Computed values

| crystal | symmetry | system | theory | calculated smallest direct gap [eV] | experiment |
|---|---|---|---|---|---|
| NaLiSO | P3m1 | under 20 GPa | PBE0 | 0.761 | - |
| Sn₃Ge₃N₈ | R3̄m | - | DFT-PBE | 0.251 | - |
| gallium(III) antimonide | R3̄m | - | DFT (r2SCAN) | 0.309 | GaSb (zincblende, F-43m): band gap 0.73 eV (300 K) |
| MgCdSe₂ | P3m1 | at the lattice parameters of MgCdS₂ | HSE06@PBE | 2.784 | - |
| Pb₂HfTiO₆ | P4mm | initial structure: P4mm | DFT (r2SCAN) | 3.305 | - |
| CaMg₂Sb₂ | P3̄m1 | at the lattice parameters of CaMg₂Bi₂ | HSE06@PBE | 1.823 | - |
| GeSi₂N₄ | R3m | +2.4% uniaxial deformation along [11̄00] | DFT-PBE | 2.427 | - |
| α-diselenium dibromide | - | under 2 GPa | GW (G₀W₀@PBE) | 1.874 | - |
| MgZn₂HgSe₄ | Pmm2 | biaxially strained by -0.5% in the (001) plane | DFT-PBE | 0.653 | - |
| Cd6SSe2Te3 | Cm | - | revPBE+D3 | 0.399 | - |
| rock-salt NaF | Fm-3m | - | PBE+D3(BJ) | 6.258 | band gap 11.5 eV (approximate) |
| defect chalcopyrite mercury gallium sulfide | - | - | HSE06@PBE | 2.431 | smallest direct gap 2.84 eV (thiogallate, 300 K, optical) |